Calculated properties

nickel substituted for aluminum at the (112)[1-10] symmetrical tilt grain boundary in theta-CuAl2, area per solute atom of 0.83 nm² by r2SCAN (remark: not checked against measurements; the fracture surfaces are metastable) → change in ideal work of separation per segregant atom, Rice-Wang thermodynamic model, segregant remaining at its as-fractured site (negative if embrittling) 0.50 eV, change in ideal work of separation per area, solute remaining where cleavage leaves it 0.10 J/m², free surface segregation energy E_seg (bulk CuAl2 substitutional reference, solute not moved from its as-cleaved site, exothermic negative) -0.56 eV
isolated In atom adsorbed on the bare Ta termination of θ-TaN(0001) by transition-state theory on r2SCAN+rVV10 with rev-vdW-DF2's prefactor (remark: this method missed its lab check on barriers; the program warned about an electronic state; the slab's magnetism may be an artefact) → hop frequency per pathway in the easiest direction at 25 °C 1.9e+10 s⁻¹, hop frequency per pathway in the easiest direction at 100 °C 4.5e+10 s⁻¹